Calculated properties

MS1 run on K4AuCuAs2 (C2/m) finished: electron effective mass m* = 0.38 m_0
PBEsol run on CaPb2SnTeS3 (Pm) (remark: doubtful: the gap is so narrow that the bands may be inverted) finished: electron effective mass m* = 0.24 m_0
HLE16 run on BaVAsO6 (P312) (remark: doubtful) finished: electron effective mass m* = 1.47 m_0
PBEsol run on InAl4AsPSb3 (Cm) (remark: doubtful) finished: electron effective mass m* = 0.32 m_0
MVS run on Ca2MoN3 (P-1) finished: electron effective mass m* = 0.94 m_0
LDA run on In2AlGa3Te5Se (Cm) finished: electron effective mass m* = 0.18 m_0
PBEsol run on K2CdGeSe4 (I-42m) finished: electron effective mass m* = 0.44 m_0
rMS-RPBEl run on RbAlO2 (I-42d) finished: electron effective mass m* = 0.39 m_0
r2SCAN run on Rb4Cd4O2Se3S (P1) finished: electron effective mass m* = 0.24 m_0
vdW-DF2 run on ordered Sn0.75Si0.25AsS (P1) (remark: doubtful: it relaxed to a cell whose proportions differ from the given one's by over 8%) finished: electron effective mass m* = 0.44 m_0
r2SCAN run on Pt4Sn3GeSe4 (P1) finished: electron effective mass m* = 0.17 m_0
MS0 run on Ca2MgAsSb (Cmc21) finished: electron effective mass m* = 0.33 m_0
r2SCAN run on ordered HfSTe0.25Se0.75, 2D slab finished: electron effective mass m* = 0.56 m_0
r2SCAN run on Tl2PdClBr3 (Amm2) finished: electron effective mass m* = 0.75 m_0
PBEsol+D3(BJ) run on Ba2Ca2Ag4TeS3F4 (I4mm) finished: electron effective mass m* = 0.29 m_0
SCAN run on Pb2SnSeTe2 (P3m1) (remark: doubtful) finished: electron effective mass m* = 0.13 m_0
PBEsol run on Ba2LuInO5 (Cm) finished: electron effective mass m* = 0.40 m_0
BLYP run on ordered Cs0.25K0.75ScTe2 (Imm2) (remark: doubtful) finished: electron effective mass m* = 0.73 m_0
HISS run on K2TlCl3 (Immm) (remark: doubtful) finished: electron effective mass m* = 0.59 m_0
HLE16 run on Rb2K2LiAgAs2 (P-1) finished: electron effective mass m* = 0.32 m_0
r2SCAN+D3(BJ) run on Zr2SnS2Se4 (Cm) (remark: doubtful) finished: electron effective mass m* = 0.47 m_0
PBEsol run on ordered Rb1.5KLi0.5Bi (R-3m) (remark: doubtful: the gap is so narrow that the bands may be inverted) finished: electron effective mass m* = 0.07 m_0
HSEsol run on H3OBr (R3m), 2D slab, 1 layer finished: electron effective mass m* = 0.53 m_0
r2SCAN+D4 run on Bi5SbTe8S (Cm) finished: electron effective mass m* = 0.16 m_0
LDA run on ordered Hf0.5Ti0.5Pd2O6 (C2/m) finished: electron effective mass m* = 0.73 m_0
PBEsol run on Ca2LaTaO6 (C2/m) finished: electron effective mass m* = 0.78 m_0
r2SCAN run on Mn2NiO8 (P-3) finished: electron effective mass m* = 1.70 m_0
rev-vdW-DF2 run on Ga2TeS (P-3m1), sheet, 2 layers finished: electron effective mass m* = 0.14 m_0
r2SCAN run on FrRuF6 (R-3m) (remark: doubtful) finished: electron effective mass m* = 5.76 m_0
HSEsol run on ScOBr (Pmmn), 2D slab, 2 layers finished: electron effective mass m* = 1.03 m_0
rVV10 run on InSbSe (Pm), 2D slab, 2 layers finished: electron effective mass m* = 0.28 m_0
PBEsol run on Ba4SSe3 (R-3m) finished: electron effective mass m* = 0.40 m_0